Calculated properties

BaRb₂O₂ [P2₁/c]; r2SCAN; enthalpy of formation: -1.72 eV per atom